Simulation summary

Task: estimate the PET-OMAD-S (machine-learned potential) result for hexagonal zinc sulfide (initial structure: wurtzite).
Answer: energy relative to the P63mc (form 1) phase 1.95 meV per atom

Task: estimate the GGA-PBEsol result for 2H-silicon carbide (initial structure: wurtzite).
Answer: energy relative to the P63mc (form 1) phase 3.10 meV per atom